First-principles data

compound & space group & method & energy of formation [eV/atom] \\
\hline
RhWNb$_{6}$ & Pm$\bar{3}$ & DFT-r2SCAN & -0.1 \\